Computed values

* tetragonal Ba1 F1 Mn1 Sb1 (P4/nmm): PBE E_f -1.74 eV per atom